Calculated properties

Ba$_2$Mg$_2$PtZn$_5$ intermetallic in P4mm was studied in r2SCAN, where its E$_{form}$ equals -0.31 eV/atom. MnPS4 in P21/m was studied in r2SCAN+rVV10, where its E$_{form}$ equals -0.55 eV/atom. Na3VTe4 in P-43m was studied in PBE, where its E$_{form}$ equals -0.56 eV/atom. Within r2SCAN+rVV10, MnNbS3 in R32 is found to have an E$_{form}$ of -1.07 eV/atom.